Calculated properties

B1 N2 Sb1 in #164, carbon-on-nitrogen substitution (CN) (next to 3 Sb), 1 in 16
functional: rev-vdW-DF2
substitution energy: 3.39 eV